First-principles data

atomic I adsorbed on Si-terminated NbSi2(10-12) precovered with 15.6 Si per nm², 1.53 nm² cell
functional: rev-vdW-DF2
remark: this method missed its lab check on clean surfaces; the surface itself rearranges; the layer rearranges into a lower form than its reference; an adsorbed state may be short-lived; the layer has a lower arrangement that the search missed; the layer is metastable
adsorption energy ΔE_ads (exothermic negative): -2.74 eV
change in adsorbate binding energy from the clean surface (positive = weakened, negative = strengthened): 0.07 eV

ordered AlSb0.5As0.5 (space group P-4m2), K interstitial, an ordered alloy, with the pure elements as reservoirs
functional: rev-vdW-DF2 with HSE06 band edges
remark: a lower state may be missing; not checked against measurements
formation energy with the Fermi level at midgap: 1.50 eV
stable charge state q at midgap E_F: 1 e